Simulation summary

1. PtGeS (Pca21): HSE calculated bandgap energy 1.37 eV
2. Cu2MgSnS4 (I-42m): r²SCAN theoretical density 4.01 g/cm^3, decomposition energy (negative if stable) 19 meV atom⁻¹, cohesive energy (E_coh) 3.80 eV atom⁻¹
3. Ag₈Cd₁₅Al₈SnS₃₂ (I4̄): r2SCANh total magnetic moment per atom 0.00 μ_B/atom
4. Tl2Cu2SnS4 (Ibam): GGA-PBEsol theoretical density 6.59 g/cm^3, decomposition energy (negative if stable) 44 meV atom⁻¹, electronic DOS g(E_F) 0.02 per eV per atom
5. HgHfF₆ (R3̄): r²SCAN shear modulus G 10 GPa, Young's modulus of elasticity 22 GPa
6. CsCl-type ScRu, (111) facet: r²SCAN E_vac − E_F 3.81 eV
7. beta-Ga₂Se₃, F at an interstitial site: r²SCAN V(host + one F atom) − V(host) 1.7 Å³, Δμ_tot of the cell upon incorporation of a single F atom 0.00 μ_B
8. Bi14Mo5O36 (C2), neutral O vacancy, O-rich: r²SCAN ΔE_f 3.37 eV